Computed values

At the r2SCAN+D3(BJ) level, the lithium sulfide Li₂S (P6₃/mmc, No. 194) shows a calculated Eg (direct) of 4.267 eV.
According to DFT (PBE), K₂CuPCl₆ (Fm3̄m, No. 225) has a calculated Eg (direct) of 1.512 eV.
At the DFT-LDA level, GeBi₂Sb₂Te₇ (P3̄m1, No. 164) shows a calculated Eg (direct) of 0.204 eV.
At the HSE06@PBE level, In₅Ga₃Se₅S₃ (Pm, No. 6) (under biaxial strain of +3% in the (001) plane, other dimensions fixed) shows a calculated Eg (direct) of 0.901 eV.